DFT results

BaBiCaSn (Pmmm) by PBEsol+D3 (remark: doubtful: it includes the strain energy of another functional's geometry) → energy of mixing from Ca2SnBi and Ba2SnBi in the P4/mmm structure 50.42 meV/atom